r²SCAN+rVV10 predicts that an S atom (in C6H5S; bonded to C, and to 3 Mo of the surface) of reacted PhSH (split into C6H5S (on Mo) and H (on Mo)) on clean Mo(110) (0.89 nm⁻² coverage) (remark: other products may be lower) has a bond distance R(S–C) of 1.82 Å, a min. S-Mo bond length (to surface) of 2.51 Å, a longest adsorbate–surface S–Mo bond of 2.53 Å and a height along the surface normal, measured from the adsorbate-free slab's topmost heavy atom of 1.9 Å.
r²SCAN+rVV10 predicts that an S atom (in C2H5S; bonded to C, and to 2 Ru of the surface) of reacted EtSH (split into C2H5S (on Ru) and H (on Ru)) on bare, unpassivated (110) RuAl (1.00 nm⁻² coverage) (remark: other products may be lower) has a bond distance R(S–C) of 1.85 Å, a min. S-Ru bond length (to surface) of 2.29 Å, a longest adsorbate–surface S–Ru bond of 2.31 Å and a height along the surface normal, measured from the adsorbate-free slab's topmost heavy atom of 1.9 Å.
r²SCAN+rVV10 gives an S atom (in C4H4S; bonded to C, and to 2 Co of the surface) of reacted thiophene (rearranged) on clean Co(0001) (1.19 nm⁻² coverage) (remark: other products may be lower) a bond distance R(S–C) of 1.77 Å, a min. S-Co bond length (to surface) of 2.18 Å, a longest adsorbate–surface S–Co bond of 2.25 Å and a height along the surface normal, measured from the adsorbate-free slab's topmost heavy atom of 1.9 Å.
r²SCAN+rVV10 gives an S atom (in C2H5S; bonded to C, and to 2 Hf of the surface) of reacted EtSH (split into C2H5S (on Hf) and H (on O)) on bare, unpassivated (001) surface of the monoclinic polymorph of HfO$_{2}$ (0.95 nm⁻² coverage) (remark: the surface is metastable, as it has a lower form; other products may be lower) a bond distance R(S–C) of 1.83 Å, a min. S-Hf bond length (to surface) of 2.63 Å, a longest adsorbate–surface S–Hf bond of 2.71 Å and a height along the surface normal, measured from the adsorbate-free slab's topmost heavy atom of 1.1 Å.
r²SCAN+rVV10 predicts that an S atom (in COS; bonded to C, and to Si of the surface) of reacted COS (inserted into a surface Si-Si bond) on Si(100)-(2×1), with one H on each dimer atom (coverage 0.85 per nm²) (remark: other products may be lower) has a bond distance R(S–C) of 1.82 Å, a length of the S-Si bond to the substrate of 2.16 Å and a height along the surface normal, measured from the adsorbate-free slab's topmost heavy atom of 1.9 Å.